DFT results

Rh(110)/P21/c-Hf0.5Zr0.5O2(001)/Rh(110) heterostructure in short circuit, 8 cation planes thick, ordered alloy, clamped to the polar phase's lattice, twofold axis a along the polar phase's long axis, fcc Rh strained to fit the film, abrupt single-domain model, at the narrower of its two interfaces | r2SCAN+rVV10 (remark: not checked against measurements) | areal density of contacts from the film's Zr to the electrode's Rh 10.1 per nm² | shortest length of contacts from the film's Zr to the electrode's Rh 3.03 Å | mean length of contacts from the film's Zr to the electrode's Rh 3.34 Å